First-principles data

r2SCAN+rVV10 gives a germanium adatom on molybdenum (100) (remark: not checked against measurements; the slab's magnetism may be an artefact) an adsorption energy from the free atom (negative if bound) of -6.287 eV. r2SCAN+rVV10 predicts that a single Pb atom adsorbed on the Cl-passivated Si(100)-2×1 surface with one Cl per dimer atom (remark: this method missed its lab check on metal adatoms; the adatom is metastable, as it's lower once it enters or rearranges the surface; may depend on the cell and k-mesh) has an adsorption energy from the free atom (negative if bound) of -1.516 eV. PBEsol gives an isolated Co adatom on Al(111) whose top layer contains Mn at a fraction of 1/4 (remark: the same calculation in r2SCAN+rVV10 missed its lab check on metal adatoms; the adatom is metastable, as it's lower once it enters or rearranges the surface; the adatom is partly embedded, or the surface buckles under it; functionals disagree on its spin; the added element's arrangement is assumed) an adsorption energy from the free atom (negative if bound) of -5.693 eV. PBEsol predicts that isolated W(ads) on biaxially strained Pt(111) (ε = −3%, compressive) (remark: the same calculation in r2SCAN+rVV10 missed its lab check on metal adatoms) has an adsorption energy from the free atom (negative if bound) of -6.493 eV.